- Ga<sub>3</sub>NAsSb(010) surface (Cm, #8), 5.7 Å thick layer: MGGAC EA 4.49 eV
- ordered BaSe<sub>0.5</sub>Te<sub>0.5</sub>(11-20) surface (R-3m, #166), 14.3 Å thick layer: DFT-PBEsol EA 2.54 eV